r2SCAN meta-GGA predicts that MgS (R3m) has an electron Frohlich coupling of 0.904, an electron polaron binding of 49 meV, an electron polaron mass of 0.33 m_e, a hole Frohlich coupling of 2.14, a hole polaron binding of 118 meV and a hole polaron mass of 2.6 m_e.
r²SCAN+U gives GaCrSbO6 (P42nm) (at 300 K) a median free path (heat carriers) of 46 nm, a median speed (heat carriers) of 3.9 km/s and a median lifetime (heat carriers) of 9.9 ps.
r²SCAN+rVV10 predicts that Ba2S3 (I41md) has a rms displacement along one axis at 0 K (Ba) of 0.042 Å and a rms displacement along one axis at 0 K (S) of 0.060 Å.
HSE06 with spin–orbit coupling gives positive charge carriers (holes) in CdBaS2 (No. 62) a Seebeck coefficient at 600 K (doping 1e+18 per cm³) of 691 μV/K, a Seebeck coefficient at 600 K (doping 1e+19 per cm³) of 493 μV/K, a Seebeck coefficient at 600 K (doping 1e+20 per cm³) of 297 μV/K and a Seebeck coefficient at 600 K (doping 1e+21 per cm³) of 107 μV/K.
r2SCAN meta-GGA gives MnNaAs (No. 129) a net moment of 0.00 μB/atom.
r2SCAN meta-GGA predicts that AlGaZnTeSe3 (No. 1) (remark: signs depend on the cell's orientation) has a second-harmonic coefficient (d22) of 1.33 pm/V, a second-harmonic coefficient (d16) of -1.07 pm/V, a second-harmonic coefficient (d33) of 0.97 pm/V and a second-harmonic coefficient (d12) of -0.04 pm/V.
r2SCAN meta-GGA gives NiSmSi2 (No. 63) a plasma energy (a) of 5.0 eV, a plasma energy (b) of 3.8 eV and a plasma energy (c) of 5.3 eV.
r²SCAN with spin–orbit coupling gives negative charge carriers (e⁻) in ordered Sr0.75Ca0.25TiO3 (No. 5) a Seebeck coefficient at 900 K (doping 1e+18 per cm³) of -768 μV/K, a Seebeck coefficient at 900 K (doping 1e+19 per cm³) of -570 μV/K, a Seebeck coefficient at 900 K (doping 1e+20 per cm³) of -373 μV/K and a Seebeck coefficient at 900 K (doping 1e+21 per cm³) of -181 μV/K.
r²SCAN+U predicts that NiBiLa2O6 (No. 14) has a mean phonon frequency (La) of 123 cm-1, a mean phonon frequency (Bi) of 132 cm-1, a mean phonon frequency (Ni) of 209 cm-1 and a mean phonon frequency (O) of 323 cm-1.
r2SCAN meta-GGA predicts that lutetium niobate (No. 13) (at 300 K) has a median free path (heat carriers) of 25 nm, a median speed (heat carriers) of 2.8 km/s and a median lifetime (heat carriers) of 7.5 ps.
r²SCAN+rVV10 and r²SCAN gives SnInAgSe4 (No. 82) an elastic constant (C16) of 0.5 GPa.
r2SCAN meta-GGA gives α-zinc phosphide (No. 137) an isochoric specific heat at 298 K of 0.444 J/(g K).